Calculated properties

Calculations on Zn and Ti co-doped wurtzite GaN (8.33% and 8.33% of cation sites, respectively) ((0001) film, +2% biaxial strain, one Ga40Zn4Ti4N48 SQS) with DFT (PBEsol) (remark: not checked against measurements) yield a static dielectric tensor component ε_11 = ε_22 at constant strain (3 ∥ c) of 11.80 and an ε_∥(0) for E ∥ c at fixed strain of 13.73.

Calculations on wz-Al0.75Sc0.25N alloyed with P at an anion fraction of 8.33% (zero pressure, one Al36Sc12P4N44 SQS) with r2SCAN meta-GGA yield a static dielectric tensor component ε_11 = ε_22 at constant strain (3 ∥ c) of 10.08 and an ε_∥(0) for E ∥ c at fixed strain of 14.11.

With HSE06 hybrid DFT, we obtain for wz-Zn0.67Mg0.33O with a cation-site Be concentration of 8.33% (zero pressure, one Zn28Mg16Be4O48 SQS) (remark: not checked against measurements) a static dielectric tensor component ε_11 = ε_22 at constant strain (3 ∥ c) of 7.51 and an ε_∥(0) for E ∥ c at fixed strain of 8.26.

With DFT-LDA, we obtain for Mg and Ti co-doped wurtzite AlN (16.7% and 16.7% of cation sites, respectively) ((0001) film, 0% biaxial strain, one Al32Mg8Ti8N48 SQS) (remark: not checked against measurements) a static dielectric tensor component ε_11 = ε_22 at constant strain (3 ∥ c) of 9.75 and an ε_∥(0) for E ∥ c at fixed strain of 12.36.

Calculations on Zn and Hf co-doped wurtzite GaN (4.17% and 4.17% of cation sites, respectively) (zero pressure, one Ga44Zn2Hf2N48 SQS) with HSE06 hybrid DFT (remark: not checked against measurements) yield a static dielectric tensor component ε_11 = ε_22 at constant strain (3 ∥ c) of 9.51 and an ε_∥(0) for E ∥ c at fixed strain of 10.77.

Calculations on wz-GaN with a cation-site La concentration of 33.3% (zero pressure, one Ga32La16N48 SQS) with DFT (PBEsol) (remark: not checked against measurements) yield a static dielectric tensor component ε_11 = ε_22 at constant strain (3 ∥ c) of 18.52 and an ε_∥(0) for E ∥ c at fixed strain of 20.97.

With r2SCAN+rVV10, we obtain for Zn and Si co-doped wurtzite AlN (16.7% and 16.7% of cation sites, respectively) ((0001) film, -1% biaxial strain, one Al32Zn8Si8N48 SQS) (remark: not checked against measurements) a static dielectric tensor component ε_11 = ε_22 at constant strain (3 ∥ c) of 8.32 and an ε_∥(0) for E ∥ c at fixed strain of 9.53.

With r2SCAN meta-GGA, we obtain for wz-GaN with a cation-site Sc concentration of 25% ((0001) film, 0% biaxial strain, one Ga36Sc12N48 SQS) (remark: not checked against measurements) a static dielectric tensor component ε_11 = ε_22 at constant strain (3 ∥ c) of 10.46 and an ε_∥(0) for E ∥ c at fixed strain of 12.57.